Pd5SbGe (space group #123); SCAN (remark: doubtful: it includes the strain energy of another functional's geometry); enthalpy of formation -0.5 eV atom⁻¹
Ag2ZnSiTe4 (space group I-4); r2SCAN; enthalpy of formation -0.2 eV atom⁻¹
HgCd6Se3Te4 (space group #160); LDA (remark: doubtful: it includes the strain energy of another functional's geometry); enthalpy of formation -0.4 eV atom⁻¹
TiRu3C2N2 (space group I4/mmm); r2SCAN-L (remark: doubtful: it includes the strain energy of another functional's geometry); enthalpy of formation 0.2 eV atom⁻¹
B2 AlPt (space group #221); HSE06; enthalpy of formation -1.1 eV atom⁻¹; vs experiment: AlPt (P213): formation enthalpy -47.95 kcal/mol (298 K)
PdPt2Y (space group #123); PBEsol; enthalpy of formation -1.0 eV atom⁻¹
MnTe2 (manganese ditelluride) (space group #164); LDA (remark: doubtful); enthalpy of formation -0.1 eV atom⁻¹; vs experiment: MnTe2 (Pa-3): formation enthalpy -125.6 kJ/mol
Zn2Au (space group #12); PBEsol; enthalpy of formation -0.2 eV atom⁻¹
Sn2Sc2Y2N (space group #139); HSE06; enthalpy of formation -1.2 eV atom⁻¹
NaIF2 (space group #194); vdW-DF3-opt1; enthalpy of formation -2.0 eV atom⁻¹
GaInPdBa (space group #160); N12; enthalpy of formation -0.5 eV atom⁻¹
GaCaSr (space group #129); r2SCAN; enthalpy of formation -0.3 eV atom⁻¹
PbCdCu2STe3 (space group #8); BEEF-vdW; enthalpy of formation -0.2 eV atom⁻¹
AlInCuLiS4 (space group #82); vdW-DF2; enthalpy of formation -1.1 eV atom⁻¹
Ag8ScZr (space group #83); PBEsol; enthalpy of formation -0.2 eV atom⁻¹
GeSi5 (space group #44); PBEsol; enthalpy of formation 0.0 eV atom⁻¹
ZrMg (space group #129); SCAN+rVV10 (remark: doubtful: it includes the strain energy of another functional's geometry); enthalpy of formation 0.0 eV atom⁻¹
Al2ZrSi (space group #139); PBEsol; enthalpy of formation -0.5 eV atom⁻¹
ScMgNO (space group #123); MACE-MPA-0 (machine-learned potential); enthalpy of formation -2.3 eV atom⁻¹
GaCdPSe (space group #160); PET-MAD-S 1.6 (machine-learned potential); enthalpy of formation -0.6 eV atom⁻¹
ordered Mg0.6Zn0.4S (space group #166); LDA; enthalpy of formation -1.3 eV atom⁻¹
BaHfS3 (barium hafnium sulfide) (space group #12); HSE06; enthalpy of formation -2.0 eV atom⁻¹
inverse perovskite InLa3O; HSE06; enthalpy of formation -1.5 eV atom⁻¹
Al2GaInN4 (space group #8); PET-OMAD-S (machine-learned potential); enthalpy of formation -0.8 eV atom⁻¹